Crystal	Case	Theory	Remark	Energy change from the stoichiometric interface (relative to N2 and O2 at 0 K, uncorrected) [eV per N replaced]
shorted MIM capacitor with a wurtzite Al0.67Sc0.33N(0001) dielectric and Pt(111) electrodes	8 cation planes thick, ordered alloy with zigzag chains of the rarer cation, fcc Pt strained to fit the film, abrupt single-domain model, with 1/3 N removed and 1/3 O added for each outermost cation at its top interface, polarized toward the top interface	RPBE on r²SCAN+rVV10 geometries	not checked against measurements; includes any change in the interface's reconstruction	-3.45